## AlInAs<sub>2</sub> (001) [zincblende (100)] grown on cubic germanium telluride (100)
r2SCAN+rVV10 results
work of separation W<sub>sep</sub>: 0.78 J/m²
minimum interfacial distance: 2.77 Å
interfacial dipole energy: -0.33 eV

## hydrogen interstitial defect at the junction of C49-TiSi<sub>2</sub>(131) with silicon (111), 1.3×10¹⁴ cm⁻²
DFT (r2SCAN) results
remark: an idealized interface; this method failed its lab check
interfacial segregation energy (Si bulk reference): -1.65 eV
segregation energy from bulk C49-TiSi<sub>2</sub>: -1.16 eV
E<sub>bulk</sub>(impurity in C49-TiSi<sub>2</sub>) − E<sub>bulk</sub>(impurity in Si): -0.48 eV
Schottky barrier height change for electrons relative to the clean interface: -0.03 eV

## aluminum (111) grown on manganese phosphorus trisulfide (001)
r2SCAN+rVV10 results
remark: this method failed a lab check: work of separation
work of separation W<sub>sep</sub>: 0.28 J/m²

## tungsten carbide (10-10) grown on silver gallium sulfide (101)
r2SCAN+rVV10 results
minimum interfacial distance: 1.83 Å
interfacial dipole energy: 0.80 eV

## HfSiS (001) grown on bismuth orthosilicate (100)
r2SCAN+rVV10 results
minimum interfacial distance: 1.98 Å

## Cmcm TiSi2(010) on R32 Ni3Se2(01-12)
r2SCAN+rVV10 results
work of separation W<sub>sep</sub>: 2.20 J/m²
minimum interfacial distance: 2.21 Å
contact potential difference V<sub>CPD</sub>: -0.67 eV

## monoclinic alumina (100)/BST50 (110) [perovskite (100)] heterointerface
r2SCAN+rVV10 with HSE06 band edges results
VBO (film − the substrate): -0.05 eV
CBO (film − the substrate): 3.29 eV

## VNi<sub>3</sub> (001)/titanium dioxide (112) (I4<sub>1</sub>/amd) contact
r2SCAN+rVV10 with HSE06 band edges results
remark: this method failed a lab check: a barrier's change between two metals on one substrate
Schottky barrier Φ<sub>n</sub>: 0.23 eV
Schottky barrier Φ<sub>p</sub>: 3.37 eV

## Pa-3 PdAs2(100) on I4/mmm SnF4(001)
r2SCAN+rVV10 results
remark: this method failed a lab check: work of separation
work of separation W<sub>sep</sub>: 0.38 J/m²

## Mo3Si on Si(110), with segregated Sb
r2SCAN with HSE06 band edges results
remark: this method failed its lab check
Schottky barrier Φ<sub>n</sub>: 0.39 eV
Schottky barrier Φ<sub>p</sub>: 0.73 eV

## cubic tantalum nitride (100) grown on RbSmSe<sub>2</sub> (10-14)
r2SCAN+rVV10 results
remark: this method failed a lab check: work of separation
work of separation W<sub>sep</sub>: 1.07 J/m²

## GdB2 on Ge(001)
DFT (r2SCAN) results
interface energy per unit area: 0.58 J/m²

## P-4m2 AlGaAs2(112) [zincblende (110)] on Pm-3m RbHgF3(110)
r2SCAN+rVV10 results
work of separation W<sub>sep</sub>: 1.66 J/m²
minimum interfacial distance: 1.71 Å
interfacial dipole energy: 0.03 eV

## boron phosphide (110)/AlGaAs<sub>2</sub> (112) [zincblende (110)] heterointerface
r2SCAN+rVV10 with HSE06 band edges results
VBO (film − the substrate): 0.12 eV
CBO (film − the substrate): 0.32 eV

## hafnium monosilicide (210) grown on Sr<sub>3</sub>P<sub>2</sub>O<sub>8</sub> (01-15)
r2SCAN+rVV10 results
remark: this method failed a lab check: work of separation
work of separation W<sub>sep</sub>: 0.94 J/m²

## rhodium (111)/rock salt-structured calcium oxide (001) stack
r2SCAN+rVV10 results
remark: this method failed a lab check: a work of adhesion's change between two substrates
work of separation W<sub>sep</sub>: 1.17 J/m²
work of adhesion (lesser of the work of separation and twice the metal surface energy): 1.17 J/m²
equilibrium contact angle: 124 degrees

## interface between largely disordered Zr<sub>3</sub>Pd and a-Al<sub>2</sub>O<sub>3</sub>, interfacial oxygen 7 nm⁻²
DFT (r2SCAN) results
remark: a learned potential made the glass; this method failed its lab check
effective metal work function: 3.508 eV

## a-NdTaO<sub>4</sub>/gallium nitride insulator-semiconductor interface
r2SCAN with hybrid band edges results
remark: a learned potential made the glass; 4f levels left out
valence band offset (hole barrier): 0.888 eV

## Au(001) contact on InP(001) with In replaced by Ga at the interface, 1.43×10¹⁴ cm⁻²
DFT (r2SCAN) results
remark: an idealized interface; this method failed its lab check on Si and Ge
ΔE<sub>seg</sub> (InP bulk → interface): -0.01 eV
Schottky barrier height change for electrons relative to the clean interface: -0.01 eV

## La<sub>3</sub>In/zinc oxide (10-10) contact
r2SCAN with HSE06 band edges results
remark: this method failed its lab check
Schottky barrier Φ<sub>n</sub>: -0.36 eV
Schottky barrier Φ<sub>p</sub>: 2.86 eV

## palladium (111) grown on nickel chloride (0001)
r2SCAN+rVV10 results
minimum interfacial distance: 2.79 Å
interfacial dipole energy: 0.28 eV

## interface of In<sub>0.0625</sub>Al<sub>0.9375</sub>As<sub>0.5</sub>P<sub>0.5</sub> with In<sub>0.5625</sub>Ga<sub>0.4375</sub>As<sub>0.1875</sub>P<sub>0.8125</sub> grown on Al<sub>0.75</sub>Ga<sub>0.25</sub>As(110)
HSE06+SOC results
CBO (second layer − the first layer): -0.017 eV
VBO (first layer − the second layer): -0.403 eV
calculated E<sub>g</sub>(first layer): 2.018 eV
calculated E<sub>g</sub>(second layer): 1.597 eV

## yttrium monoselenide (100) grown on SrBiO<sub>3</sub> (10-1)
r2SCAN+rVV10 results
remark: this method failed a lab check: work of separation
work of separation W<sub>sep</sub>: 3.34 J/m²

## La₂Si₂O₇ (100) (P2₁/c)/Ag₂BaSnSe₄ (010) (I222) junction
r2SCAN+rVV10 with HSE06 band edges results
VBO (film − the substrate): -2.38 eV
CBO (film − the substrate): 3.69 eV

## Nb<sub>3</sub>Te (100) grown on NbAu<sub>2</sub> (11-20)
r2SCAN+rVV10 results
work of separation W<sub>sep</sub>: 3.49 J/m²
minimum interfacial distance: 2.52 Å
contact potential difference V<sub>CPD</sub>: -1.43 eV

## copper dialuminide (110) grown on monoclinic molybdenum dioxide (010)
r2SCAN+rVV10 results
work of separation W<sub>sep</sub>: 2.50 J/m²
minimum interfacial distance: 1.81 Å
contact potential difference V<sub>CPD</sub>: -1.59 eV

## P-3m1 CaCd2As2(10-11) on I4/mmm Ba2ZrO4(001)
r2SCAN+rVV10 with HSE06 band edges results
VBO (film − the substrate): 3.51 eV
CBO (film − the substrate): -0.20 eV

## Nb<sub>3</sub>B<sub>2</sub> (100) grown on dimolybdenum carbide (111)
r2SCAN+rVV10 results
work of separation W<sub>sep</sub>: 4.56 J/m²
minimum interfacial distance: 2.08 Å
contact potential difference V<sub>CPD</sub>: -0.02 eV

## P63/mmc Ta3AlC2(0001) on Pm-3m LuPd(111)
r2SCAN+rVV10 results
work of separation W<sub>sep</sub>: 3.35 J/m²
minimum interfacial distance: 2.64 Å
contact potential difference V<sub>CPD</sub>: 1.14 eV

## trichromium silicide/cadmium selenide (0001) contact
r2SCAN with HSE06 band edges results
remark: this method failed a lab check: a barrier's change between two contacts on one III–V crystal; this method failed a lab check: a barrier's change between two nitrides or other such compounds on Si or Ge
Schottky barrier Φ<sub>n</sub>: -0.48 eV
Schottky barrier Φ<sub>p</sub>: 1.89 eV

## RhSn<sub>2</sub>/c-BN (110) contact
r2SCAN with HSE06 band edges results
remark: this method failed its lab check
Schottky barrier Φ<sub>n</sub>: 2.34 eV
Schottky barrier Φ<sub>p</sub>: 3.44 eV

## NaErS<sub>2</sub> (10-14)/silica (001) (P4<sub>1</sub>2<sub>1</sub>2) heterointerface
r2SCAN+rVV10 with HSE06 band edges results
remark: 4f levels left out
VBO (film − the substrate): 3.57 eV
CBO (film − the substrate): -0.85 eV